First-principles data

crystal	case	functional	remark	result
wurtzite AlN	Hg dopant on an Al site (Hg_Al), charge +1, spin 1, about Cs symmetry, nucleus: N with 3 Al at 1.89 to 1.92 Å and 1 Hg at 2.26 Å, with the most spin, mean of 2 alike	DD-PBE0 on HSE06 geometries	-	¹⁴N Fermi contact hyperfine constant 6.80 MHz; dipolar hyperfine coupling T of ¹⁴N (A∥ = A_iso + 2T) 13.1 MHz; quadrupolar coupling constant C_Q for nitrogen-14 5.48 MHz; ∫(ρ↑ − ρ↓) dV over the atom's Voronoi cell 0.547 electrons
Mn in place of one Cu atom 3.6 Å below the Cu(100) surface	-	BEEF-vdW on rescaled rev-vdW-DF2 geometries	the same calculation in rev-vdW-DF2 missed its lab check on pure metals	substitution energy E_sub (references: gas-phase Mn atom, bulk solid Cu) -2.98 eV; segregation energy E_seg with respect to the same type of site at a depth of 5.4 Å (negative if this site is favoured) 0.02 eV